Calculated properties

Within SCAN+rVV10, Ga$_2$BaGeO$_6$ (R$\bar{3}$, rhombohedral) (remark: doubtful) is found to have a hole mass (harmonic mean over directions) of 1.828 m_e. Ni$_5$CoS$_8$ (F$\bar{4}$3m, cubic) was studied in SevenNet-l3i5 (machine-learned potential), where its energy of formation equals -0.40 eV per atom. ZrPb (I41/amd) was studied in DFT (PBEsol), where its density of states within about 0.2 eV of the Fermi level equals 0.699 states/eV per atom and its mean Fermi velocity equals 3.746 10⁵ m/s. CuCo (Pm$\bar{3}$m, cubic) was studied in DFT (LDA), where its density of states within about 0.2 eV of the Fermi level equals 0.802 states/eV per atom, its mean Fermi velocity equals 3.299 10⁵ m/s, its spin polarisation near the Fermi level equals -74.29 % and its largest spin moment on one atom equals 1.340 μB. Within DFT (PBEsol), AlNi$_7$Ge$_2$ (I4/mmm, tetragonal) ((001)-plane biaxial strain: +1.5%) is found to have a density of states within about 0.2 eV of the Fermi level of 0.416 states/eV per atom, an energy relative to the unstrained cell of 2.500 meV/atom and a mean in-plane stress, positive in tension of 2.213 GPa. Within DFT (r2SCAN), W$_7$Nb (P4/mmm, tetragonal) (uniaxial strain ε = +1.2% along [110]) is found to have a density of states within about 0.2 eV of the Fermi level of 0.338 states/eV per atom, an energy relative to the unstrained cell of 3.055 meV/atom and a uniaxial stress, positive in tension of 5.066 GPa. Sn$_2$NbSe$_6$ (C2/m, monoclinic) (lattice fixed to that of NbSn$_2$S$_6$) was studied in rev-vdW-DF2, where its density of states within about 0.2 eV of the Fermi level equals 0.301 states/eV per atom. Within r2SCAN+rVV10, Ni$_2$MnRhSe$_8$ (C2/m, monoclinic) (remark: not the ground state) is found to have a volume of 19.2 Å³ per atom. Within MACE-MPA-0 (machine-learned potential), In$_3$Au$_2$Pt$_6$Pd (P3m1, trigonal) is found to have a lowest optical phonon at the zone centre (negative if imaginary) of 27.74 cm⁻¹. Within PET-OMAD-S+D3(BJ) (machine-learned potential), GaHgBr$_4$ (P$\bar{1}$, triclinic) ((001)-plane biaxial strain: +4.5%) is found to have an energy relative to the unstrained cell of 7.774 meV/atom and a mean in-plane stress, positive in tension of 0.799 GPa. Within DFT (r2SCAN), CuMn$_4$V$_5$ (P4/mmm, tetragonal) is found to have a density of states within about 0.2 eV of the Fermi level of 0.508 states/eV per atom. PbGe$_8$C$_7$ (P3m1, trigonal) was studied in rev-vdW-DF2, where its density of states within about 0.4 eV of the Fermi level equals 0.220 states/eV per atom.